Computed values

r2SCAN+rVV10 gives Fd-3m LaNi2(110) on F-43m ZnS(110) a minimum interfacial distance of 2.18 angstrom and an interface dipole of -2.33 eV.
DFT (r2SCAN) gives the (001) surface of Na3CuTa4O12 (P-4m2) (remark: may be polar) a surface energy σ of 1.31 J/m^2.